First-principles data

## GaAl2SbAs2 (I-4m2), at 4 GPa
GGA-PBE results
lowest optical phonon at the zone centre (negative if imaginary): 60.90 cm⁻¹

## ThB2C (R-3m)
GGA-PBEsol results
lowest optical phonon at the zone centre (negative if imaginary): 98.84 cm⁻¹

## GaSe, 2D sheet, uniaxially strained in-plane by +1.5%, normal to a shortest lattice vector
MACE-MPA-0 (machine-learned potential) results
lowest optical phonon at the zone centre (negative if imaginary): 56.02 cm⁻¹

## TiNiSi (F-43m)
GGA-PBE results
lowest optical phonon at the zone centre (negative if imaginary): 295.0 cm⁻¹

## orthorhombic Hg$_{2}$CdS$_{3}$ (Imm2)
Stillinger-Weber (force field) results
lowest optical phonon at the zone centre (negative if imaginary): 70.37 cm⁻¹

## cubic BaTiO3 (Pm-3m), -0.5% uniaxial strain along [110]
r²SCAN results
lowest optical phonon at the zone centre (negative if imaginary): -229.4 cm⁻¹
mean electronic relative permittivity: 6.039
long-wavelength refractive index (mean over directions): 2.458
measured: unstrained BaTiO3 (P4mm): electronic permittivity 5.4; unstrained BaTiO3 (cubic, Pm-3m): refractive index 2.4 (single crystal, approximate, above Curie point, interferometry)

## orthorhombic AgAlSTe (Pmm2)
GGA-PBEsol results
lowest optical phonon at the zone centre (negative if imaginary): -97.67 cm⁻¹

## NiAs-type TiAs, (0001) in-plane biaxial strain of -0.8%
PET-MAD-S 1.6 (machine-learned potential) results
lowest optical phonon at the zone centre (negative if imaginary): 188.6 cm⁻¹

## trigonal ZnCdS$_{2}$ (P3m1)
r2SCAN+rVV10 results
lowest optical phonon at the zone centre (negative if imaginary): 51.61 cm⁻¹

## Hf3Zr2N5 (C2/m)
PET-MAD-S 1.6 (machine-learned potential) results
lowest optical phonon at the zone centre (negative if imaginary): 103.8 cm⁻¹

## SrPbTi2O6 (P4mm), on the lattice of CaPbTi2O6
GGA-PBE results
lowest optical phonon at the zone centre (negative if imaginary): 91.75 cm⁻¹
mean electronic relative permittivity: 5.656
long-wavelength refractive index (mean over directions): 2.378
birefringence (extraordinary less ordinary index): -0.142
measured: Pb0.5Sr0.5TiO3 (alloy): refractive index 2.27 (film, at 532 nm)

## NiBr$_{2}$, 2D sheet
GGA-PBEsol results
lowest optical phonon at the zone centre (negative if imaginary): 107.6 cm⁻¹

## trigonal ZnSiN$_{2}$ (P3m1), (0001) in-plane biaxial strain of +3.6%
PET-OMAD-S (machine-learned potential) results
lowest optical phonon at the zone centre (negative if imaginary): 93.53 cm⁻¹

## tetragonal TaHfCN (P4/mmm)
PET-OMAD-S (machine-learned potential) results
lowest optical phonon at the zone centre (negative if imaginary): 131.5 cm⁻¹

## tetragonal SiS2 (I-42d), -4.5% uniaxial strain along [100]
r²SCAN results
lowest optical phonon at the zone centre (negative if imaginary): 125.1 cm⁻¹

## hexagonal Sc$_{2}$Ca$_{2}$CAs$_{2}$ (P$\bar{6}$m2), uniaxial strain ∥ [0001]: +3.6%, transverse dimensions constant
PET-MAD-S 1.6 (machine-learned potential) results
lowest optical phonon at the zone centre (negative if imaginary): 67.90 cm⁻¹

## rhombohedral SnHfO$_{4}$ (R$\bar{3}$m), pressurized to 7.5 GPa
GGA-PBEsol results
lowest optical phonon at the zone centre (negative if imaginary): 118.4 cm⁻¹
mean electronic relative permittivity: 5.301
long-wavelength refractive index (mean over directions): 2.303
birefringence (extraordinary less ordinary index): -0.051

## fluorite-type CoSi2 (Fm-3m), -4.5% biaxial strain in the (001) plane, other dimensions held
PET-OMat-S (machine-learned potential) results
lowest optical phonon at the zone centre (negative if imaginary): 340.7 cm⁻¹

## tetragonal CdTeMoO$_{6}$ (P$\bar{4}$2$_{1}$m)
PET-MAD-S 1.6+D3(BJ) (machine-learned potential) results
lowest optical phonon at the zone centre (negative if imaginary): 43.45 cm⁻¹

## monoclinic Zn$_{3}$Cd$_{5}$Te$_{8}$ (Cm)
Stillinger-Weber (force field) results
lowest optical phonon at the zone centre (negative if imaginary): 37.34 cm⁻¹

## InGaN2 (P3m1), +2.4% shear strain between [0001] and [1-100]
GGA-PBEsol results
lowest optical phonon at the zone centre (negative if imaginary): 104.9 cm⁻¹

## rhombohedral Cu$_{3}$Co$_{2}$ (R$\bar{3}$m)
EAM (force field) results
lowest optical phonon at the zone centre (negative if imaginary): 67.07 cm⁻¹

## GaInSSe, 2D sheet, both in-plane lattice constants changed by +1.5%
LDA results
lowest optical phonon at the zone centre (negative if imaginary): 51.96 cm⁻¹

## InBeN (P21/c)
PET-MAD-S 1.6 (machine-learned potential) results
lowest optical phonon at the zone centre (negative if imaginary): 43.66 cm⁻¹

## hexagonal ZnHgSe$_{2}$ (P6$_{3}$mc)
GGA-PBEsol results
lowest optical phonon at the zone centre (negative if imaginary): 21.55 cm⁻¹

## Ca2CuO2Br2, sheet
LDA results
lowest optical phonon at the zone centre (negative if imaginary): 61.07 cm⁻¹

## trigonal ZnCdSrAs$_{2}$ (P3m1), (0001) in-plane biaxial strain of +3%
PBEsol+U results
lowest optical phonon at the zone centre (negative if imaginary): 59.69 cm⁻¹

## rhombohedral ScInO$_{3}$ (R$\bar{3}$c)
MACE-MPA-0+D3(BJ) (machine-learned potential) results
lowest optical phonon at the zone centre (negative if imaginary): -158.8 cm⁻¹

## Sr2InSbO6 (P4/mmm)
PBE+D3(BJ) results
lowest optical phonon at the zone centre (negative if imaginary): -28.14 cm⁻¹

## tetragonal Mg$_{2}$SSe (P$\bar{4}$m2)
GGA-PBEsol results
lowest optical phonon at the zone centre (negative if imaginary): 96.64 cm⁻¹

## rhombohedral In$_{2}$TeSe (R3m)
PET-OMat-S+D3(BJ) (machine-learned potential) results
lowest optical phonon at the zone centre (negative if imaginary): 33.40 cm⁻¹

## NaHF2 (R-3m), -3.6% uniaxial strain along [0001]
PBE+D3(BJ) results
remark: doubtful
lowest optical phonon at the zone centre (negative if imaginary): 156.6 cm⁻¹